Calculated properties

| formula | method | result |
|---|---|---|
| a single Pd adatom on bare TiC(100) | r2SCAN+rVV10 | nearest-neighbor C distance at the lowest-energy site 1.95 angstrom; adsorption height at the most stable site, measured from the clean surface's topmost atom 1.88 angstrom; Bader charge at the most stable site -0.20 e; size of the adatom's Hirshfeld spin moment at its lowest-energy binding site 0.00 Bohr magnetons |
| single Ag adatom on 3%-biaxially-tensile-strained graphene | r2SCAN+rVV10 | d_min(adatom–C) at the saddle point of the lowest-energy hopping path 2.75 angstrom; transition-state height above the clean surface's topmost atom, for the lowest-barrier hop 2.67 angstrom; Bader charge at the saddle point for the most favorable hop 0.04 e; Hirshfeld spin moment (absolute value) of the diffusing adatom at the top of the lowest hopping barrier 0.82 Bohr magnetons |
| single Os adatom on clean TaC(100) | r2SCAN+rVV10 | nearest-neighbor C distance at the lowest-energy site 1.86 angstrom; adsorption height at the most stable site, measured from the clean surface's topmost atom 1.66 angstrom; Bader charge at the most stable site -0.56 e; size of the adatom's Hirshfeld spin moment at its lowest-energy binding site 0.00 Bohr magnetons |